DFT results

Crystal, Space group, Case, Theory, Remark, Result
hydrogen-passivated silicon (110) surface outside the reaction site, -, "reaction GeH4(g) → GeH3* + H* (dissociative adsorption) at two bonded surface atoms (bare Ge and bare Ge), periodic surface cell, 1.25 nm²", transition-state theory on r2SCAN+rVV10, this method missed its lab check on barriers, "log10 of the rate constant of crossing the barrier in s⁻¹ (from the adsorbed state, 800 °C) 8.8"
gas-phase reaction MoO2Cl2(AsH3)⁻ (weakly bound complex) → MoO2Cl(AsH3) + Cl⁻, -, -, ωB97M-V//ωB97X-D3(BJ), not checked against measurements, dissociation energy at 0 K 2.57 eV
formation of Mo(SiH2ClO)Cl5 from MoOCl4 and SiH2Cl2 via gas-phase addition, -, -, PW6B95-D3(BJ)//ωB97X-D3(BJ), not checked against measurements, reaction enthalpy at 298 K 39.1 kJ/mol
Nb + Cs system (two neutral atoms in free space), -, "lowest electronic state found, relative to the separated-atom limit", scalar-relativistic LDA, not checked against measurements, interaction energy (1.4 Å apart) 56.56 eV; interaction energy (1.5 Å apart) 37.58 eV; interaction energy (1.6 Å apart) 24.79 eV; interaction energy (1.8 Å apart) 10.22 eV; interaction energy (2 Å apart) 3.572 eV; interaction energy (2.2 Å apart) 0.735 eV
bare TiN(100), -, "reaction Mo(NtBu)2(NMe2)2 → Mo(NtBu)2(NMe2)* + NMe2* (Mo(NtBu)2(NMe2)2 = bis(tert-butylimido)bis(dimethylamido)molybdenum) at a full inhibitor layer of trimethoxy(propyl)silane (bound by Si(nPr)(OMe)3 → SiC5H13O2* + CH3O*; 1.7 per nm²), 1.78 nm² cell", r2SCAN+rVV10, its electronic state is in doubt, reacting Mo-N distance at the transition state 2.84 Å; reacting N-Ti distance at the transition state 2.25 Å
"dissociative attachment of a free electron to GeH3(NCO) (gas phase, products GeH2(NCO)⁻ and H)", -, -, CCSD(T)//ωB97X-D3(BJ), not checked against measurements, thermochemical threshold energy at 0 K 1.13 eV
gas-phase dissociative electron attachment e⁻ + nBuNH2 → CH3CH2CH2CHNH2 + H⁻, -, parent molecule: butylamine, CCSD(T)//ωB97X-D3(BJ), not checked against measurements, thermochemical threshold energy at 0 K 3.19 eV
hydrogenated amorphous silicon carbide (SiC:H) with 42% H (modelled as Si40C44H60), -, "reaction Si-CH3 + NH3 → Si-NH2 + CH4 of one molecule with one Si-CH3 bond, at one 1.87 Å bond picked for a low transition state, with the attacked Si bonded to 1 H and 3 C, and the leaving C to 3 H and 1 Si at angles of 107°, 112° and 114° to the bond", r2SCAN on r2SCAN+rVV10 geometries, "barely checked against measurements; the glass is a bond-switching model; probably about 0.2 eV too low, to judge by coupled cluster on molecules", transition-state energy (relative to the free gas and the empty glass) 2.04 eV; activation barrier (from the molecule's lowest state beside the bond) 1.86 eV
the reactant complex of the gas-phase abstraction TiBr4 + H → TiBr3 + HBr, -, doublet, ωB97M-V//ωB97X-D3(BJ), not checked against measurements, enthalpy at 298 K relative to the separated reactants 1.6 kJ/mol
B3 AlSb, -, "H-for-Sb substitution, at the chemical-potential limit giving the lowest formation energy, Δμ(H) = -0.71 eV, Δμ(Sb) = -0.48 eV (elemental references)", r2SCAN+rVV10 with HSE06 band edges, an unsure finite-size correction; not checked against measurements, formation energy with Fermi level at valence band top (charge -3) 7.52 eV; formation energy with Fermi level at valence band top (charge -4) 9.42 eV
an isolated pair of neutral Au and Bi atoms, -, "lowest electronic state found, relative to the separate atoms", scalar-relativistic MP2, not checked against measurements, interaction energy (0.9 Å apart) 654.6 eV; interaction energy (1 Å apart) 412.6 eV; interaction energy (1.1 Å apart) 265.1 eV
beta-Ga2O3, -, "N-vacancy pair (N_O–V_Ga), charge +3, spin 1/2, on the Ga site with 4 O at a mean 1.84 Å and the O site with 3 Ga at a mean 1.91 Å, about Cs symmetry, nucleus: Ga with 5 O at 1.89 to 2.05 Å, 3.52 Å from the atom with the most spin, mean of 2 alike", r2SCAN on HSE06 geometries, -, quadrupole coupling eQVzz/h of ⁶⁹Ga 28.6 MHz; net spin on the atom (in its Voronoi cell) 0.005 electrons
bimolecular oxidative-addition reaction between RhCl(CO)(g) and NH3(g) producing RhH(NH2)Cl(CO)(g), -, -, ωB97M-V//ωB97X-D3(BJ), -, "Eckart tunneling factor at the highest transition state (100 °C, singlet path) 1.9; Eckart tunneling factor at the highest transition state (200 °C, singlet path) 1.5; Eckart tunneling factor at the highest transition state (300 °C, singlet path) 1.3; Eckart tunneling factor at the highest transition state (400 °C, singlet path) 1.2"
amorphous InGaZnO4 (cooled at 3 K/ps), -, "O atom (bonded to 3 Ga; 2.90 Å from the defect) at an O vacancy holding one H (charge +1; as H on metal; the missing O was bonded to 1 In, 1 Ga and 2 Zn; nearest metals Zn at 1.8 Å, In at 2.2 Å, Zn at 2.3 Å, Zn at 3.0 Å and Ga at 3.1 Å)", LAK on r2SCAN geometries, such values missed their lab check; a learned potential made the glass, quadrupole coupling C_Q of ¹⁷O 4.79 MHz
tetragonal RhSn2, I4/mcm, r²SCAN geometry, r2SCAN with spin–orbit coupling, -, "product ρλ of resistivity and mean free path (constant mean free path, along a) 14.2 ×10⁻¹⁶ Ω m²; product ρλ of resistivity and mean free path (constant mean free path, along c) 20.0 ×10⁻¹⁶ Ω m²; product ρλ of resistivity and mean free path (constant mean free path, from the conductivity's mean over directions) 15.7 ×10⁻¹⁶ Ω m²"
SiBr3N(CH3)2* → N(CH3)2* + SiBr3* on Si-terminated NbSi2(10-12), -, -, harmonic transition-state theory on rev-vdW-DF2, this method missed its lab check on barriers, "log10 of the forward rate constant in s⁻¹ (200 °C) 2.5; log10 of the forward rate constant in s⁻¹ (300 °C) 4.3; log10 of the forward rate constant in s⁻¹ (400 °C) 5.6; log10 of the backward rate constant in s⁻¹ (300 °C, per site at unit coverages) -5.9; log10 of the reaction probability per collision from the gas (300 °C) -7.6"
NH3/α-cristobalite SiO2(101) with 4.9 F nm⁻², -, "non-dissociative adsorption, θ = 0.61 nm⁻²", HSE06-D3//r2SCAN+rVV10, not checked against measurements, adsorption energy (negative if bound) -0.31 eV
"Si(111), with one H on each top Si atom", -, "ordered monolayer of the alkene C8H8 (Si-H* + R-CH=CH2 → Si-CH2CH2R*, R = phenyl)", BEEF-vdW on rev-vdW-DF2 geometries, "not checked against measurements; a small difference, which magnifies errors", "reaction energy per added molecule (on going from 3.13 to 3.91 per nm², negative if favourable) -1.7 eV; reaction energy per added molecule (on going from 3.91 to 5.21 per nm², negative if favourable) 0.8 eV"
"interstitial O in a stack with an a-HfO2 dielectric, TiN(111) top and bottom electrodes and 5.2 extra O per nm²", -, "d = 1.3 Å from the electrode's outermost plane, interface 1, 8.6×10¹³ cm^-2", LAK, one site in one model; the defect moves or rebonds away from this site; includes a wider rearrangement of the stack; not checked against measurements, formation energy at the electrode's Fermi level (against O2 molecules) -5.93 eV
gas-phase dissociation GaEt3⁻ → GaEt2 + C2H5⁻, -, -, ωB97M-V//ωB97X-D3(BJ), not checked against measurements; the ion is at best metastable, dissociation energy at 0 K 3.15 eV
"cleavage of hydrogen from surface-bound CHNH, with HCN and H both staying adsorbed, on tetragonal MoSi2(112) terminated by silicon", -, -, rev-vdW-DF2, -, N-H distance in the transition state (breaking bond) 1.50 Å; magnitude of the transition state's imaginary frequency (rigid slab) 1249 cm-1; net Bader charge on the adsorbate in the transition state -1.42 e; zero-point correction to the forward barrier -0.17 eV
"Mo(110), with half a layer of O in threefold hollows (2×1)", -, "surface Mo atom (bonded to O and 10 Mo, and to N of the adsorbate; 1.0 Å below the adsorbate-free surface's top heavy atom) beside intact adsorbed aniline, coverage 0.89 per nm²", r2SCAN ΔSCF on r2SCAN+rVV10 geometries, "its lab check passed, but had no case like this", "core-level Mo 3d5/2 binding energy (from the Fermi level, calibrated to one measured line) 228.12 eV; core-level Mo 3d5/2 binding-energy shift (relative to the substrate's own line) 0.22 eV; initial-state part of the Mo 3d5/2 shift (relative to the substrate's own line) 0.39 eV; final-state (screening) part of the Mo 3d5/2 shift (relative to the substrate's own line) -0.17 eV"
"shorted PbTiO3-based FeCAP (P4mm phase, (001) orientation) with Pt(001) electrodes", -, "17 cation planes thick, ending in PbO, fcc Pt strained to fit the film, abrupt single-domain model, with Sr in place of all the outermost cations at its top interface, polarized toward the top interface, at the interface that the polarization points toward", r2SCAN+rVV10, not checked against measurements, areal density of contacts from the film's Sr to the electrode's Pt 33.2 per nm²; shortest length of contacts from the film's Sr to the electrode's Pt 2.96 Å; mean length of contacts from the film's Sr to the electrode's Pt 3.74 Å
"unsaturated bond on a Si atom bonded to three other Si atoms, close to the interface of Al2O3 on Si(001)", -, "0.9 Å into the Si from interface 1, the upper (001) face of Si against Al2O3, total charge 0, reaction: Si-H + H′2 → Si-H′ + HH′", HISS + transition-state theory with a kT/h prefactor, "one path at one site in one model; more than one step, with one saddle converged; the same calculation in HSE06 missed its lab check", log10 of the zero-point-corrected forward rate per second (at 125 °C) -10.2; log10 of the zero-point-corrected forward rate per second (at 400 °C) -0.5; log10 of the zero-point-corrected reverse rate per second (at 125 °C) -10.2; log10 of the zero-point-corrected reverse rate per second (at 400 °C) -0.6
hydroxylated w-ZnO(0001) with a bridging OH coverage of 5.6 nm⁻², -, "surface O atom (bonded to H and 2 Zn; accepting an H bond from O, donating an H bond to O; 0.3 Å above the adsorbate-free surface's top heavy atom) beside reacted acetic acid (split into C2H3O2 (on Zn) and H (on O)), adsorbate coverage of 0.92 per nm²", r2SCAN ΔSCF on r2SCAN+rVV10 geometries, the slab has an unscreened polarization field; other products may be lower, final-state (screening) part of the O 1s shift (relative to the substrate's own line) 1.03 eV
gas-phase ligand exchange Pt(acac)2 + Si2H6 → PtH(acac) + CH3C(O)CHC(CH3)OSiH2SiH3, -, acac: acetylacetonate, ωB97M-V//ωB97X-D3(BJ), -, Eckart tunneling factor at the highest transition state (100 °C) 1; Eckart tunneling factor at the highest transition state (200 °C) 1; Eckart tunneling factor at the highest transition state (300 °C) 1; Eckart tunneling factor at the highest transition state (400 °C) 1
Yb-doped wurtzite AlN with Yb on 16.7% of cation sites, -, "zero stress, single Al40Yb8N48 SQS, lowest-energy unconstrained switching path found, 48 f.u. reversed", GGA-PBEsol, not checked against measurements, switching barrier 71.9 meV per formula unit
reaction Al(CH3)(Cp)* → Al(CH3)* + (Cp)* on Al/Ni-terminated NiAl(110), -, -, RPBE//rev-vdW-DF2, the saddle is mainly another motion than the bond's breaking, activation barrier from the adsorbed reactant 0.44 eV
gas-phase reaction V(OtBu)4 → V(OH)(OtBu)3 + Me2C=CH2, -, -, ωB97M-V, -, magnitude of the transition state's imaginary frequency 513 cm-1; C-H distance in the transition state (breaking bond) 1.159 Å; O-C distance in the transition state (breaking bond) 2.635 Å; O-H distance in the transition state (forming bond) 1.710 Å
"a-SiO2 (1 OH per 6 Si, Si36O75H6 supercell)", -, "one H2O molecule, most stable location in one simulation box, center-to-nearest-atom distance in undisturbed glass: 1.99 Å, shortest contact: O···H 1.74 Å", rev-vdW-DF2 on r2SCAN+rVV10 geometries, not checked against measurements; the glass is a bond-switching model, "solution energy (from the free gas, negative if bound) -0.64 eV"
monoclinic (P21/c) Hf0.5Zr0.5O2 with Ga on 6.25% of cation sites and F on 3.12% of anion sites, -, "cell and ions relaxed to zero stress, single Hf15Zr15Ga2O62F2 SQS cell", HSE06 on r2SCAN+rVV10 geometries, not checked against measurements, energy relative to the polar Pca21 phase -59.1 meV per formula unit
electron-attachment-induced cleavage of vapor-phase SeOF into neutral SeO and the atomic fluorine anion, -, -, CCSD(T)//ωB97X-D3(BJ), not checked against measurements, thermochemical threshold energy at 0 K 0.07 eV